DFT results

Task: estimate the revPBE result for molybdenum sesquisulfide (space group P2_1/m).
Answer: local spin moment on Mo 0.00 μB

Task: estimate the PBE+U result for molybdenum pentafluoride (space group C2/m) (remark: it relaxed far from the starting structure).
Answer: local spin moment on Mo 0.50 μB

Q: What does GGA-PBE give for molybdenum oxydichloride (space group C2/m)?
A: The local spin moment on Mo is 0.00 μB.

Task: estimate the vdW-DF-cx result for molybdenum germanide (Mo5Ge3) (space group P6_3/mcm).
Answer: local spin moment on Mo 0.00 μB